Calculated properties

DD-RSH-CAM predicts that the Na self-interstitial in MgNa6S4 (P6_3mc) has a (+/0) CTL above the VBM of 4.79 eV and a (+/0) CTL below the CBM of 0.07 eV.

r2SCAN predicts that the (10-10) surface of Laves phase U2Fe3Ge (P63/mmc) (ending in half a plane of Ge over 2 Fe) has a perpendicular relaxation of the outermost germanium atoms away from the slab's central plane of -0.08 Å.

RPA+ on r2SCAN's orbitals predicts that Br migration by the interstitial mechanism in HfO2 (polar orthorhombic, charge +1) (remark: this method missed its lab check) has an energy barrier to migration along [1 0 0] of 1.27 eV.

r2SCAN with HSE06 band edges gives O-site N in MgNa4TeO6 (C2) (Wyckoff 4c, x = 0.2, y = 0.65, z = 0.71) a PL FWHM (300 K, hole capture, initial charge -1) of 0.68 eV.

r2SCAN predicts that the (001) surface plane of Ni3Co4 (Immm) (outermost layer half a layer of Ni, subsurface Co, Ni, Co and Co) has a scalar surface stress ½ Tr f (positive if tensile) of 1.5 N/m.

RPA+ on HSE06's orbitals gives diffusion of interstitial vanadium in disilicon dinitride oxide (orthorhombic, q=+2, unpaired electrons: 3) (remark: this method missed its lab check) an energy barrier to migration along [0 0 1] of 0.76 eV.

DD-RSH-CAM predicts that interstitial Bi in rhombohedral BiI3 (R-3) (remark: further charges may be stable) has a (3+/-) CTL above the VBM of 2.06 eV and a (3+/-) CTL below the CBM of 1.45 eV.

r2SCAN predicts that the (110) surface plane of Ag2Zr (I4/mmm) (outermost layer Ag2Zr, subsurface Ag2Zr) has a γ_surf of 1.4 J/m^2.

HSE06 predicts that the (001) surface plane of BiGdO4 (P2_1/c) (outermost layer O, subsurface GdO, from the bulk band edges) has a valence band maximum below the vacuum level of 7.2 eV.

HSE06 predicts that the (011) surface plane of MgH2Se2O8 (P2_1/c) (outermost layer O (out of HO), subsurface half a layer of O, Se, H, H (out of HO) and 2 O, from the bulk band edges) has a conduction band minimum below the vacuum level of 4.2 eV.

r2SCAN predicts that a neutral S vacancy in monoclinic Ta6S (in the sulfur-rich limit) has an unrelaxed defect formation energy of 3.95 eV and a change in net magnetic moment of 0.0 μ_B.

r2SCAN+U+rVV10 gives titanium(III) chloride (C2/m) an exfoliation energy normalised by in-plane area of 11.5 meV Å⁻², an exfoliation energy E_exf of 47 meV per atom, an E_exf (lower-energy stacking) of 11.9 meV Å⁻² and a single-layer ionization energy (IE) of 6.64 eV.